Simulation summary

## SnMgSi$_2$O$_6$, neutral oxygen vacancy defect (next to 1 Mg and 2 Si) in a sheet, 30-atom supercell
DFT (PBEsol) results
theoretical largest gap near E$_F$: 2.347 eV
theoretical energy gap between occupied and unoccupied states: 2.347 eV

## ZrSc$_3$O (space group Pm$\bar{3}$m), neutral oxygen vacancy defect, 35-atom supercell, elemental reference states
MACE-MPA-0 (machine-learned potential) results
E$_f$: 5.69 eV

## β-TaBiO$_4$, substitutional yttrium impurity at the tantalum site (site 1 of 2), substitution level 1/4
DFT (r2SCAN) results
lattice constant a: 5.457 Å
lattice parameter b: 7.967 Å
lattice constant c: 7.749 Å
mean dopant–neighbour distance over the 6 closest atoms: 2.241 Å
ΔV$_{atom}$/V$_{atom}$: 1.587 %

## Ti$_4$Zr$_3$HfN$_8$ (space group R3m)
MS-B86bl results
mean density of states in a window of roughly ±0.4 eV centred on E$_F$: 0.372 states/eV per atom